Simulation summary

When Sc2ZrNiCu2AlGa2 [Amm2] is calculated with LDA, the theoretical band gap is 0.0 eV. We ran HSE06 on the Ge(Al) defect (site 1 of 3) in Al3 Ga3 P5 Sb1 [#8] (1 in every 9 substituted) (remark: doubtful: it includes the strain energy of another functional's geometry) and found that its substitution energy is 2.4 eV. We ran r²SCAN on the Va(Hf)⁰ defect (6-fold site) in C3 Ge1 Hf4 [#194] (48-atom cell, chemical potentials of the pure elements) (remark: doubtful) and found that its formation enthalpy is 8.1 eV. We ran r²SCAN on CaRu2P2 [I4/mmm] and found that its unit cell dimension a is 4.046 Å and its c lattice constant is 9.845 Å. When it is measured, a = 4.046, c = 9.771 Å (ThCr2Si2 type). When the Co(Ta)⁰ defect in Al4 Co2 Ta1 Ti1 [#25] (32-atom cell, chemical potentials of the pure elements) is calculated with r2SCAN+rVV10, the formation enthalpy is 0.1 eV. We ran LDA on the Se(S) defect (site 4 of 5) in Ge4 S5 Sb4 Te5 [#1] (1 in every 10 substituted) (remark: doubtful: it includes the strain energy of another functional's geometry) and found that its substitution energy is 0.1 eV. When a neutral Sc vacancy (site 2 of 2) in Sc4CuC2Sb [P-6m2] (32-atom cell, from the pure elements) is calculated with r2SCAN+SOC, the formation enthalpy is 3.4 eV. We ran r²SCAN on the Ag1 B1 Pd1 Pt1 (11-20) surface [#160] (6.1 Å slab) and found that its surface formation energy is 1.4 J m-2.